Simulation summary

| Crystal | Case | Theory | Magnetic moment within the TiO's atomic spheres (at 9.24 fs) [μB] | Magnetic moment within the TiO's atomic spheres (at 19.42 fs) [μB] | Magnetic moment within the TiO's atomic spheres (at 30.68 fs) [μB] | Magnetic moment within the TiO's atomic spheres (at 43.76 fs) [μB] | Magnetic moment within the TiO's atomic spheres (at 59.07 fs) [μB] | Magnetic moment within the TiO's atomic spheres (at 78.57 fs) [μB] |
|---|---|---|---|---|---|---|---|---|
| TiN(100) with O on N sites, 2.8 per nm², starting from the bare surface | recoil ejection of TiO from the surface, 11.07 eV recoil along the outward surface normal applied to TiO as a unit, bridging ligands included, 3 Ti-N, 1 Ti-O and 4 O-Ti surface bonds, Ti 0.22 Å beneath the topmost atom, 0.71 nm² supercell, T = 0 K, single MD trajectory | r2SCAN molecular dynamics | 0.77 | 1.13 | 1.35 | 1.22 | 1.22 | 1.46 |